Simulation summary

Task: estimate the r²SCAN+D3(BJ)-ATM result for a sheet of ZrSe2 (R-3m) (2 layers).
Answer: cleavage energy 0.26 J/m^2

Task: estimate the BLYP result for a neutral F vacancy (site 1 of 2) in CsAgF3 (Cmmm) (30-atom cell).
Answer: density of states N(E) averaged over approximately E$_F$ ± 0.4 eV 0.305 states/eV per atom